{"compound": "monoclinic Cd9ZnHg2S12", "space_group": "Cm, monoclinic", "method": "LDA", "remark": "doubtful: it includes the strain energy of another functional's geometry", "mixing energy relative to Cd3ZnS4 and Cd3HgS4 in the Cm structure [meV per atom]": -3.321}
{"compound": "monoclinic scandium tantalate", "space_group": "C2/m, monoclinic", "method": "SevenNet-0 (machine-learned potential)", "elastic Debye temperature θ_D [K]": 408.6}
{"compound": "rock salt lead(II) sulfide", "system": "neutral S antisite on the Pb site, 32-atom supercell", "method": "PBE", "remark": "doubtful: the moment doesn't fit the electron count, so bands are partly filled on this k-mesh", "net magnetic moment of the simulation cell (spin only) [Bohr magnetons]": 1.875, "maximum atom-resolved spin moment [Bohr magnetons]": 0.455}
{"compound": "Mo2CoNi", "space_group": "Pmmm", "system": "(110) surface, 4.3 Å film", "method": "PBE", "average nearest-neighbor distance ⟨d_NN⟩ [Å]": 2.480, "slab thickness between the outermost nuclei [Å]": 2.684, "minimum interatomic distance [Å]": 2.460}
{"compound": "hexagonal MoSeTe", "space_group": "P-6m2, hexagonal", "system": "Cr incorporated on the Mo sublattice (next to 6 Se), 1 out of 8", "method": "rev-vdW-DF2", "remark": "doubtful", "unit-cell parameter a [Å]": 3.408, "c-axis lattice parameter [Å]": 13.49, "average nearest-neighbor distance at the 6-coordinate dopant site [Å]": 2.491, "volume change per atom [%]": -0.833}
{"compound": "monoclinic IrCoGeSi", "space_group": "P21, monoclinic", "method": "PBE", "average volume per atom [Å3/atom]": 13.1}
{"compound": "orthorhombic SrEuSiGe3", "space_group": "Imm2, orthorhombic", "method": "PBEsol", "average volume per atom [Å3/atom]": 22.9}
{"compound": "monoclinic PdSeS", "space_group": "P21/c, monoclinic", "method": "RPBE", "remark": "doubtful: it includes the strain energy of another functional's geometry", "E_f [eV/atom]": -0.13}